Computed values

[DFT-LDA] MnCoPtAl (F-43m), (110) surface, 8.4 Å film: work function = 4.9 eV
[vdW-DF3-opt2] Y-Sc-Ag compound YScAg₄ (P4/mmm), (110) surface plane, 10.1 Å film: work function = 4.0 eV
[DFT (r2SCAN)] Pt-Ni-Al compound Pt₃NiAl₅ (P3m1), (112̄0) surface plane, 4.1 Å film: work function = 4.7 eV
[SG4] Nb-W compound Nb₂W (I4/mmm), (001) surface plane, 9.7 Å film: work function = 3.8 eV
[r2SCAN+SOC] Cu-Zn-Bi compound CuZnBi (F4̄3m), (110) surface plane, 4.4 Å film: work function = 3.4 eV
[DFT-LDA] Sb4Se3Te3 (Immm), (010) surface, 6.0 Å film: work function = 4.3 eV
[BLYP] yttrium palladium silicide YPd₂Si (P6₃/mmc), (112̄0) surface plane, 10.6 Å film: work function = 3.3 eV
[DFT (r2SCAN)] hafnium telluride HfTe (P4/nmm), 2D sheet, 3 layers: work function = 3.4 eV